Computed values

Hf2SiGeO8 in Immm was studied in PBE, where its hole effective mass (harmonic mean over directions) equals 1.683 mₑ.

monoclinic ordered Zn$_{0.5}$Cd$_{0.5}$Te$_{0.25}$Se$_{0.5}$S$_{0.25}$ in P2, monoclinic was studied in PBEsol, where its hole effective mass (harmonic mean over directions) equals 0.173 mₑ and its energy of mixing ΔE$_{mix}$ (reference states: Zn$_{4}$TeSe$_{2}$S and Cd$_{4}$TeSe$_{2}$S, both in space group P$\bar{4}$2m) equals 11.89 meV per atom.

Within PW91, tetragonal ordered Ba$_{0.5}$Sr$_{0.5}$TiO$_{3}$ in I4mm, tetragonal (remark: doubtful) is found to have a hole effective mass (harmonic mean over directions) of 1.239 mₑ.

tetragonal Mg$_{4}$OF$_{6}$ in P4$_{2}$/nmc, tetragonal was studied in LDA (remark: doubtful), where its hole effective mass (harmonic mean over directions) equals 5.589 mₑ.